Hf₃O₈Sn in P2, #3 / r²SCAN (remark: signs depend on the cell's orientation) / piezoelectric strain coefficient d14: 6.0 pC/N / piezoelectric strain coefficient d16: 2.5 pC/N / piezoelectric strain coefficient d21: 0.1 pC/N / piezoelectric strain coefficient d22: -0.4 pC/N / piezoelectric strain coefficient d23: -0.3 pC/N / piezoelectric strain coefficient d25: 0.8 pC/N
LaSbSrTe in R3m, #160 / r²SCAN+rVV10 and r²SCAN (remark: signs depend on the cell's orientation) / piezoelectric strain coefficient d15: -2.3 pC/N / piezoelectric strain coefficient d22: 0.8 pC/N / piezoelectric strain coefficient d31: -0.3 pC/N / piezoelectric strain coefficient d33: 0.8 pC/N
Cu2HgSiTeS3 in Cm / r²SCAN (remark: signs depend on the cell's orientation) / piezoelectric strain coefficient d31: 1.1 pC/N / piezoelectric strain coefficient d32: 1.7 pC/N / piezoelectric strain coefficient d33: -0.9 pC/N / piezoelectric strain coefficient d35: 0.5 pC/N
Cd₂Se₃Zn in Imm2, #44 / r²SCAN+rVV10 and r²SCAN (remark: signs depend on the cell's orientation) / piezoelectric strain coefficient d15: 6.9 pC/N / piezoelectric strain coefficient d24: -7.0 pC/N / piezoelectric strain coefficient d31: 2.8 pC/N / piezoelectric strain coefficient d32: -3.3 pC/N / piezoelectric strain coefficient d33: 0.8 pC/N
La6Al2GeS14 in P3 / r²SCAN (remark: signs depend on the cell's orientation) / piezoelectric strain coefficient d11: -0.4 pC/N / piezoelectric strain coefficient d14: -0.8 pC/N / piezoelectric strain coefficient d15: -4.9 pC/N / piezoelectric strain coefficient d22: -0.6 pC/N / piezoelectric strain coefficient d31: -7.0 pC/N / piezoelectric strain coefficient d33: 13.9 pC/N
Ba₂O₈Si₃ in P2₁, #4 / r²SCAN (remark: signs depend on the cell's orientation) / piezoelectric strain coefficient d14: -1.0 pC/N / piezoelectric strain coefficient d16: -1.1 pC/N / piezoelectric strain coefficient d21: -0.3 pC/N / piezoelectric strain coefficient d22: 0.6 pC/N / piezoelectric strain coefficient d23: 0.2 pC/N / piezoelectric strain coefficient d25: -1.2 pC/N
InMoO₆Sn in P4₂nm, #102 / r²SCAN+U and HSE06 (remark: signs depend on the cell's orientation) / piezoelectric strain coefficient d15: 1.2 pC/N / piezoelectric strain coefficient d31: 0.2 pC/N / piezoelectric strain coefficient d33: -1.0 pC/N
Ba3YFe2O9 in P3m1 / r²SCAN+U and HSE06 (remark: signs depend on the cell's orientation) / piezoelectric strain coefficient d15: -3.3 pC/N / piezoelectric strain coefficient d22: 0.7 pC/N / piezoelectric strain coefficient d31: -1.9 pC/N / piezoelectric strain coefficient d33: 0.4 pC/N
Al₉BO₁₉Si₂ in Cm, #8 / r²SCAN (remark: signs depend on the cell's orientation) / piezoelectric strain coefficient d11: -3.0 pC/N / piezoelectric strain coefficient d12: 1.5 pC/N / piezoelectric strain coefficient d13: -0.2 pC/N / piezoelectric strain coefficient d15: -3.6 pC/N / piezoelectric strain coefficient d24: -0.5 pC/N / piezoelectric strain coefficient d26: -0.2 pC/N
F₃MoO in Cm, #8 / r²SCAN+U+rVV10 and HSE06 (remark: signs depend on the cell's orientation) / piezoelectric strain coefficient d11: 8.4 pC/N / piezoelectric strain coefficient d12: -8.1 pC/N / piezoelectric strain coefficient d13: 9.9 pC/N / piezoelectric strain coefficient d15: -17.8 pC/N / piezoelectric strain coefficient d24: 0.2 pC/N / piezoelectric strain coefficient d26: -3.6 pC/N
CdHgTe₂ in Cm, #8 / r²SCAN+rVV10 and r²SCAN (remark: signs depend on the cell's orientation) / piezoelectric strain coefficient d31: 0.9 pC/N / piezoelectric strain coefficient d32: -2.5 pC/N / piezoelectric strain coefficient d33: 1.6 pC/N / piezoelectric strain coefficient d35: -2.2 pC/N
Rb2ThF6 in P-62m / r²SCAN (remark: signs depend on the cell's orientation) / piezoelectric strain coefficient d11: 6.0 pC/N
chalcopyrite BeSiAs2 in I-42d / r²SCAN (remark: signs depend on the cell's orientation) / piezoelectric strain coefficient d14: -2.3 pC/N / piezoelectric strain coefficient d36: -2.1 pC/N
FeO₆WZn₂ in P1, #1 / r²SCAN+U and HSE06 (remark: signs depend on the cell's orientation) / piezoelectric strain coefficient d31: -3.5 pC/N / piezoelectric strain coefficient d32: -3.7 pC/N / piezoelectric strain coefficient d33: 8.5 pC/N / piezoelectric strain coefficient d34: -3.6 pC/N / piezoelectric strain coefficient d35: -0.4 pC/N / piezoelectric strain coefficient d36: -1.3 pC/N
GaP / r²SCAN (remark: signs depend on the cell's orientation) / piezoelectric strain coefficient d14: -2.0 pC/N
INpO₅ in Pna2₁, #33 / r²SCAN and HSE06 (remark: signs depend on the cell's orientation) / piezoelectric strain coefficient d15: -29.9 pC/N / piezoelectric strain coefficient d24: -6.4 pC/N / piezoelectric strain coefficient d31: -3.5 pC/N / piezoelectric strain coefficient d32: 14.4 pC/N / piezoelectric strain coefficient d33: -22.3 pC/N